HSE12s gives cubic Li₂RhGa (F-43m) (biaxially strained by -1.2% in the (001) plane) a theoretical bandgap energy of 0.0 eV.